Formula, Space group, System, Theory, Remark, Result
TiFe₂Ge, No. 225, constrained to the HfFe₂Ge lattice, r2SCAN+SOC, "doubtful: the run may have ended in a false, metastable or unconverged electronic or spin state", largest atomic spin magnetic moment 2.231 μ_B; largest single-atom μ_orb (magnitude) 0.085 μ_B
Lu2TiNbO7, Cmcm, -, mBJ, -, largest atomic spin magnetic moment 0.888 μ_B
KGdTe₂, No. 166, "ε_[11̄00] = +1%, uniaxial", HSE, -, largest atomic spin magnetic moment 6.884 μ_B
CuWO3F2, P21/m, at 16 GPa, CAM-B3LYP, -, largest atomic spin magnetic moment 0.807 μ_B
EuCuSBr, No. 129, -, HSE, -, largest atomic spin magnetic moment 6.715 μ_B
Rb₂MnCl₆, No. 225, tetrahedral spin order, GGA-PBEsol, -, largest atomic spin magnetic moment 2.841 μ_B; E − E(FM start) -5.255 meV per Mn atom
V₃RhGaTe₈, No. 160, -, HSE, -, largest atomic spin magnetic moment 1.157 μ_B
NdSCl, No. 129, -, HSE06+SOC, -, largest atomic spin magnetic moment 2.798 μ_B; largest single-atom μ_orb (magnitude) 2.435 μ_B
MgNi₂O₃, No. 15, -, r²SCAN, not the ground state, largest atomic spin magnetic moment 1.677 μ_B; ΔE relative to the Immm configuration 0.086 meV atom⁻¹
C12H10CuN12, P-1, -0.75% biaxial strain in the (001) plane, rVV10, -, largest atomic spin magnetic moment 0.616 μ_B; elastic strain energy 0.113 meV atom⁻¹; mean in-plane stress σ∥ (positive = tensile) -0.243 GPa
Ni₂CoGaO₆, No. 146, -, r²SCAN, -, largest atomic spin magnetic moment 1.442 μ_B
Ba₂MnSe₄, No. 69, "ε_[100] = -1%, uniaxial", r²SCAN, not the ground state, largest atomic spin magnetic moment 3.457 μ_B; elastic strain energy 0.358 meV atom⁻¹; uniaxial stress σ (positive in tension) -0.561 GPa
MnIr₃Al₂, No. 164, parallel spin alignment, GGA-PBEsol, -, largest atomic spin magnetic moment 3.368 μ_B; density of states within about 0.4 eV of the Fermi energy 0.348 states/eV per atom; spin polarization near EF 75.85 %
PdFe2Te4, C2/m, spins up-up-down-down, r²SCAN, -, largest atomic spin magnetic moment 2.892 μ_B
Rb₂CuCrI₆, No. 164, -, r2SCAN0, -, largest atomic spin magnetic moment 3.330 μ_B
TmCsTe₂, No. 166, -, HSE, -, largest atomic spin magnetic moment 1.987 μ_B
manganese(II) hexafluorotitanate, No. 225, -, LDA+U, -, largest atomic spin magnetic moment 4.183 μ_B
Ba₂RuBiO₆, No. 225, -, GGA-PBEsol, not the ground state, largest atomic spin magnetic moment 1.958 μ_B
Sr₂NiO₂Cl₂, No. 139, ↑↓↑↓ spin stacking of (101) planes, HSE, -, largest atomic spin magnetic moment 0.037 μ_B
Cu₄ZnCdO₈, No. 216, -, rSCAN, -, largest atomic spin magnetic moment 0.937 μ_B
IrAl2BiO8, Cmmm, on the lattice of IrIn2BiO8, r²SCAN, -, largest atomic spin magnetic moment 1.092 μ_B
NpSeO₅, -, free-standing 2D crystal, SOGGA, -, largest atomic spin magnetic moment 1.099 μ_B
InMnGaCl₆, No. 149, ferromagnetically ordered, GGA-PBEsol, -, largest atomic spin magnetic moment 4.278 μ_B
CuCrCl3Br, P1, -, GGA-PBEsol, not the ground state, largest atomic spin magnetic moment 2.661 μ_B
SrOsF6, R-3, on the lattice of BaOsF6, r²SCAN, -, largest atomic spin magnetic moment 1.214 μ_B
Mo₂TiCrN₄, No. 74, -, HSE, doubtful, largest atomic spin magnetic moment 2.755 μ_B
matlockite-type gadolinium oxychloride, -, "ε_[001] = -3%, uniaxial", optB86b-vdW+U+SOC, -, largest atomic spin magnetic moment 6.803 μ_B; largest single-atom μ_orb (magnitude) 0.009 μ_B
KMnVF6, P312, -2% biaxial strain in the (0001) plane, HLE16, -, largest atomic spin magnetic moment 4.729 μ_B
NiGaF₅, No. 71, constrained to the ZnGaF₅ lattice, r²SCAN, -, largest atomic spin magnetic moment 1.803 μ_B
Ca₂IrAlO₆, No. 12, -, HSE, -, largest atomic spin magnetic moment 1.216 μ_B
LaCrCl2F4, I4/mmm, "+2% biaxial strain in the (001) plane, other dimensions held", HSE12s, -, largest atomic spin magnetic moment 2.905 μ_B
Mn₂NiZnC, No. 123, ↑↑↓ spin order, LDA, -, largest atomic spin magnetic moment 1.825 μ_B; E − E(FM start) 16.28 meV per Mn atom